Task: estimate the r2SCAN molecular dynamics result for a recoiling Ga atom in GaP (F-43m) (bonded to 4 P, 144-atom cell at 0 K, kicked about 3° off [110], 38° from pointing at a bonded neighbour, on a line that passes 0.2 Å from the Ga atom 3.9 Å ahead, one trajectory after a recoil of 14.3 eV).
Answer: time to peak potential energy 205.9 fs, PKA displacement at the potential energy maximum 3.69 Å, minimum Ga–Ga pair separation r_min attained in the simulation box 2.06 Å, shortest Ga-P interatomic distance in the supercell during the trajectory 1.89 Å and minimum P–P pair separation r_min attained in the simulation box 2.80 Å

Q: What does r2SCAN molecular dynamics give for a lattice Ga atom given an initial recoil energy in hexagonal GaN (P63mc, #186) (wz structure, 4 N nearest neighbours, 192 atoms at 0 K, kick direction [-0.52 1 -0.48 0.13], angular offset 41° from a neighbour bond, impact parameter 0.5 Å relative to the Ga atom 3.2 Å along the path, one simulation with 46.9 eV kinetic energy given to the PKA)?
A: The time to peak potential energy is 114.7 fs, the PKA displacement at the potential energy maximum is 2.69 Å, the minimum Ga–Ga pair separation r_min attained in the simulation box is 1.52 Å, the shortest Ga-N interatomic distance in the supercell during the trajectory is 1.51 Å and the minimum N–N pair separation r_min attained in the simulation box is 1.25 Å.

Q: What does r2SCAN molecular dynamics give for a lattice As atom given an initial recoil energy in ordered In0.5Ga0.5As (zinc blende with CuAu ordering, recoil atom bonded to 2 Ga and 2 In, 144-atom cell, T = 0 K, recoil about 3° off [1-1-1], 66° away from the closest nearest-neighbour bond direction, passing 2.3 Å from the As atom 3.7 Å ahead, one MD trajectory, recoil energy 10.9 eV)?
A: The time to peak potential energy is 165.7 fs, the PKA displacement at the potential energy maximum is 4.35 Å, the minimum As–As pair separation r_min attained in the simulation box is 2.13 Å, the shortest As-Ga interatomic distance in the supercell during the trajectory is 2.29 Å, the shortest As-In interatomic distance in the supercell during the trajectory is 2.42 Å and the minimum Ga–Ga pair separation r_min attained in the simulation box is 3.64 Å.

Task: estimate the r2SCAN molecular dynamics result for a lattice Sb atom given an initial recoil energy in cubic AlSb (F-43m, #216) (144-atom simulation box at 0 K, one trajectory at recoil energy 17.2 eV, 4 bonded Al neighbours, knock-on along [-0.2 -1 -0.57] at 29° to the direction towards one of them, Al atom 2.3 Å forward along the recoil axis and 1.3 Å off it).
Answer: time to peak potential energy 224.8 fs, PKA displacement at the potential energy maximum 3.48 Å, minimum Al–Al pair separation r_min attained in the simulation box 2.55 Å, shortest Al-Sb interatomic distance in the supercell during the trajectory 2.10 Å and minimum Sb–Sb pair separation r_min attained in the simulation box 2.34 Å